First-principles data

NaAcS₂ (space group #166) | G0W0 with the Bethe-Salpeter equation (from r2SCAN) | lowest zero-momentum exciton energy E_X (G0W0/BSE): 4.25 eV
CaZrN₂ (space group #166) | G0W0 with the Wannier-Mott model (from r2SCAN) (remark: with the binding by the Wannier-Mott model) | lowest zero-momentum exciton energy E_X (G0W0/BSE): 2.15 eV
β-lithium beryllium silicate | G0W0 with the Bethe-Salpeter equation (from r2SCAN) | lowest zero-momentum exciton energy E_X (G0W0/BSE): 8.94 eV | calculated E_b of the optical-gap exciton: 1.12 eV
lithium tungstate-IV | G0W0 with the Bethe-Salpeter equation (from r2SCAN) | lowest zero-momentum exciton energy E_X (G0W0/BSE): 4.53 eV | calculated E_b of the optical-gap exciton: 1.53 eV
N-melilite (Y₂Si₃O₃N₄) | G0W0 with the Bethe-Salpeter equation (from r2SCAN) | lowest zero-momentum exciton energy E_X (G0W0/BSE): 4.95 eV | calculated E_b of the optical-gap exciton: 0.59 eV
B-type samarium oxide | G0W0 with the Bethe-Salpeter equation (from r2SCAN) (remark: 4f levels left out) | lowest zero-momentum exciton energy E_X (G0W0/BSE): 5.39 eV | calculated E_b of the optical-gap exciton: 0.64 eV
BaMg₂O₃ (space group #71) | G0W0 with the Bethe-Salpeter equation (from r2SCAN) | lowest zero-momentum exciton energy E_X (G0W0/BSE): 5.28 eV
zinc-blende beryllium oxide | G0W0 with the Bethe-Salpeter equation (from r2SCAN) | lowest zero-momentum exciton energy E_X (G0W0/BSE): 10.50 eV | calculated E_b of the optical-gap exciton: 0.64 eV
CaGeO3 perovskite (space group Pnma) | G0W0 with the Bethe-Salpeter equation (from r2SCAN) | lowest zero-momentum exciton energy E_X (G0W0/BSE): 4.27 eV | calculated E_b of the optical-gap exciton: 0.33 eV
Li₂NiO₃ (space group #12) | G0W0 with the Bethe-Salpeter equation (from r2SCAN) | lowest zero-momentum exciton energy E_X (G0W0/BSE): 1.75 eV | calculated E_b of the optical-gap exciton: 0.87 eV
rock-salt calcium selenide | G0W0 with the Bethe-Salpeter equation (from r2SCAN) | lowest zero-momentum exciton energy E_X (G0W0/BSE): 4.77 eV | calculated E_b of the optical-gap exciton: 0.26 eV
cubic barium stannate (space group #221) | G0W0 with the Wannier-Mott model (from r2SCAN) (remark: with the binding by the Wannier-Mott model) | lowest zero-momentum exciton energy E_X (G0W0/BSE): 3.30 eV